Calculated properties

Crystal, System, Functional, Remark, Result
amorphous phase of InGaZnO4 (3 K/ps quench), "O atom (bonded to 2 In and 2 Zn; 2.92 Å from the defect) at interstitial H (charge -1; as a hydroxyl; nearest metals Zn at 2.3 Å, Ga at 2.3 Å, In at 2.5 Å, Ga at 2.8 Å and In at 2.8 Å)", r²SCAN, "such values missed their lab check; a learned potential made the glass; it may ionize in a larger cell; metals trap two of the electrons, and in HSE06 such forms are almost never as stable as charge +1", electric quadrupole coupling constant C_Q of the O-17 nucleus -2.13 MHz; EFG asymmetry parameter η 0.05
amorphous In-Ga-Zn-O (In:Ga:Zn = 3:1:2), "O atom (bonded to 3 In and 1 Ga at 1.89 to 2.37 Å), quenched structure 7, no defects", LAK on r2SCAN geometries, such values missed their lab check; a learned potential made the glass, electric quadrupole coupling constant C_Q of the O-17 nucleus 4.41 MHz
"gallium zinc oxide (amorphous, 1 Ga per 1 Zn)", "O atom (neighbours Ga at 1.90 Å (which has 4 O), Zn at 1.97 Å (3 O), Zn at 2.05 Å (4 O), Zn at 2.13 Å (4 O); 3.48 Å from the defect) at interstitial H (charge -1; as H on metal; nearest metals Zn at 1.7 Å, Zn at 1.9 Å, Zn at 2.3 Å, Zn at 2.8 Å and Zn at 3.0 Å)", HSE06 on r2SCAN geometries, such values missed their lab check; a learned potential made the glass; usually not the lowest form at this charge; includes a lasting rearrangement of the glass, electric quadrupole coupling constant C_Q of the O-17 nucleus 2.10 MHz; EFG asymmetry parameter η 0.61
amorphous In-Ga-Zn-O (In:Ga:Zn = 1:3:6), "O atom (bonded to 2 Ga and 2 Zn; 2.66 Å from the defect) at an O vacancy (charge 0; the missing O was bonded to 2 Ga and 1 Zn; nearest metals Ga at 1.3 Å, Ga at 1.7 Å, Zn at 2.3 Å, Ga at 3.1 Å and Zn at 3.1 Å)", r²SCAN, such values missed their lab check; a learned potential made the glass, electric quadrupole coupling constant C_Q of the O-17 nucleus -1.91 MHz; EFG asymmetry parameter η 0.52